DFT results

- amorphous InGaZnO4 quenched at 3 K/ps, Ga atom (bonded to 5 O; 3.64 Å from the defect) at an O vacancy (charge +2; the missing O was bonded to 2 In, 1 Ga and 1 Zn; nearest metals In at 2.3 Å, Zn at 2.4 Å, In at 2.4 Å, Ga at 2.7 Å and Zn at 3.2 Å): HSE06 on r2SCAN geometries (remark: such values missed their lab check; a learned potential made the glass; the sign means little, as η is near 1) ⁷¹Ga QCC (C_Q) -11.4 MHz